DFT results

At the rev-vdW-DF2 level, one As atom filling a single Cu vacancy 3.5 Å beneath the Al-terminated (001) facet of CuAl$_{2}$ (θ) shows a height of As above the clean surface's top atoms of -3.25 Å, a displacement of As from the lattice site of 0.21 Å, a distance from As to the nearest Cu of 2.56 Å, a distance from As to the nearest Al of 2.68 Å, a Bader charge of As of -1.60 e and a largest displacement of a host atom of 0.43 Å.

According to rev-vdW-DF2, As in place of one Mo atom 5.0 Å below the Si-terminated tetragonal MoSi2(112) surface has a height of As above the clean surface's top atoms of -4.67 Å, a displacement of As from the lattice site of 0.39 Å, a distance from As to the nearest Si of 2.57 Å, a distance from As to the nearest Mo of 2.90 Å, a Bader charge of As of -0.30 e and a largest displacement of a host atom of 0.38 Å.

According to rev-vdW-DF2, one arsenic atom incorporated on the molybdenum sublattice of Mo$_{3}$Si at 1.5 Å below the silicon-terminated (110) face (optimized geometry has As off its nominal site) has a height of As above the clean surface's top atoms of -0.32 Å, a displacement of As from the lattice site of 1.21 Å, a distance from As to the nearest Si of 2.43 Å, a distance from As to the nearest Mo of 2.59 Å, a Bader charge of As of -0.65 e and a largest displacement of a host atom of 0.23 Å.

According to rev-vdW-DF2, As in place of one Co atom 1.9 Å below the Co/Si-terminated CoSi2(110) surface (remark: metastable, as a structure with a displaced host atom lies lower) has a height of As above the clean surface's top atoms of -1.69 Å, a displacement of As from the lattice site of 0.24 Å, a distance from As to the nearest Si of 2.56 Å, a Bader charge of As of -0.92 e and a largest displacement of a host atom of 0.51 Å.